Simulation summary

r²SCAN+rVV10 predicts that MnZn$_{5}$In$_{11}$AlSn$_{6}$Sb$_{24}$ (P1, triclinic) has a magnetic moment of 0.0 μ_B/atom.
DFT (r2SCAN) predicts that Ca$_{4}$SnSe$_{4}$S (C2/m, monoclinic) has a magnetic moment of 0.0 μ_B/atom.
DFT (r2SCAN) predicts that MoOsIrB (P-3m1) has a magnetic moment of 0.0 μ_B/atom.
DFT (r2SCAN) predicts that CaCu$_{2}$In (Fm$\bar{3}$m, cubic) has a magnetic moment of 0.0 μ_B/atom.
DFT (r2SCAN) gives RbMg$_{6}$AlGe$_{3}$O$_{13}$(OH)F (P$\bar{1}$, triclinic) a magnetic moment of 0.0 μ_B/atom.
DFT (r2SCAN) gives In2Al2C (P-3m1) a magnetic moment of 0.0 μ_B/atom.
hybrid DFT (HSE06) gives yttrium borate (R$\bar{3}$c, rhombohedral) a magnetic moment of 0.0 μ_B/atom.
DFT (r2SCAN) gives AgIrO3 (F-43m) (remark: the magnetic order is undecided) a magnetic moment of 0.1 μ_B/atom.
DFT (r2SCAN) gives enstatite (magnesium metasilicate) a magnetic moment of 0.0 μ_B/atom.
rev-vdW-DF2 gives Cs3Li2GeAs3 (C2/m) a magnetic moment of 0.0 μ_B/atom.
DFT (r2SCAN) predicts that Ni$_{5}$Mn$_{2}$O$_{8}$ (Immm, orthorhombic) (remark: the magnetic order is undecided) has a magnetic moment of 0.0 μ_B/atom.
r²SCAN+rVV10 gives La$_{2}$BiTaO$_{7}$ (Cmcm, orthorhombic) a magnetic moment of 0.0 μ_B/atom.
r²SCAN+rVV10 predicts that Tl$_{2}$CuVSe$_{4}$ (C222$_{1}$, orthorhombic) has a magnetic moment of 0.0 μ_B/atom.
DFT (r2SCAN) predicts that B2 IrGa has a magnetic moment of 0.0 μ_B/atom.
rev-vdW-DF2 gives Y$_{3}$C$_{5}$I (C2/m, monoclinic) a magnetic moment of 0.0 μ_B/atom.
DFT (r2SCAN) gives CoNiSi (Pnma, orthorhombic) (remark: the magnetic order is undecided) a magnetic moment of 0.0 μ_B/atom.
DFT (r2SCAN) gives Sr$_{13}$Nd$_{3}$Al$_{8}$Ta$_{8}$O$_{48}$ (F$\bar{4}$3m, cubic) (remark: 4f moments left out) a magnetic moment of 0.0 μ_B/atom.
DFT (r2SCAN) predicts that Sc$_{3}$Ni$_{2}$Si$_{2}$I (P6$_{3}$/mmc, hexagonal) has a magnetic moment of 0.0 μ_B/atom.
DFT (PBEsol) gives Zr$_{9}$Be$_{8}$PbSi$_{8}$Bi (P3m1, trigonal) a magnetic moment of 0.0 μ_B/atom.
DFT (r2SCAN) predicts that Na2MgGeO4 (Pc) has a magnetic moment of 0.0 μ_B/atom.
DFT (r2SCAN) predicts that AlTi$_{2}$N$_{3}$ (P4/nmm, tetragonal) has a magnetic moment of 0.0 μ_B/atom.
r²SCAN+D4 gives Ge$_{2}$Te$_{3}$ (R$\bar{3}$m, rhombohedral) a magnetic moment of 0.0 μ_B/atom.
DFT (r2SCAN) gives ordered W$_{0.375}$Mo$_{0.625}$ (Pmm2, orthorhombic) a magnetic moment of 0.0 μ_B/atom.
DFT (r2SCAN) predicts that calcium oxalate (Pmna, orthorhombic) has a magnetic moment of 0.0 μ_B/atom.
DFT (r2SCAN) gives PtAu (P-6m2) a magnetic moment of 0.0 μ_B/atom.
DFT (r2SCAN) predicts that CsTa₁₄W₂Si₁₆N₄₀ (C2) (remark: the magnetic order is undecided) has a magnetic moment of 0.0 μ_B/atom.
HSE06+D3 predicts that Y$_{2}$Te$_{2}$S (R$\bar{3}$m, rhombohedral) has a magnetic moment of 0.0 μ_B/atom.
DFT (r2SCAN) predicts that Mg$_{9}$PdSi$_{10}$P$_{20}$ (I$\bar{4}$, tetragonal) has a magnetic moment of 0.1 μ_B/atom.
r²SCAN+rVV10 predicts that brucite magnesium hydroxide (P$\bar{3}$m1, trigonal) has a magnetic moment of 0.0 μ_B/atom.
r²SCAN+rVV10 predicts that MgHgGe2P4 (I-4) has a magnetic moment of 0.0 μ_B/atom.
DFT (PBEsol) predicts that Cs$_{2}$Ir$_{2}$Pt$_{2}$GeSiAs$_{2}$ (C2, monoclinic) has a magnetic moment of 0.0 μ_B/atom.
DFT (r2SCAN) gives La$_{4}$Ru$_{15}$SbAs$_{45}$Te$_{3}$ (R3, rhombohedral) a magnetic moment of 0.0 μ_B/atom.